Crystal, System, Functional, d_min(P-Cu) [Å], Bader charge of the P solute [e], Normal expansion relative to the clean grain boundary [Å]
P solute at the Σ13(320)[001] symmetric tilt grain boundary of fcc Cu, "Cu-site substitution, solute areal density 1.45 nm⁻²", r²SCAN, 2.23, -0.59, -0.02